Calculated properties

Q: What does HSE06 on r2SCAN geometries give for an In atom (bonded to 5 O at 2.10 to 2.20 Å) in glassy InGaZnO₄ (melt-quench model no. 1, without defects) (remark: such values missed their lab check, which had only other elements; a learned potential made the glass; the sign means little, as η is near 1)?
A: The quadrupole coupling C_Q of ¹¹⁵In is -164 MHz.